With GGA-PBEsol, we obtain for Nb4Mn6NiBe (space group P-3m1) a shear modulus of 114 GPa and a tensile modulus of 297 GPa.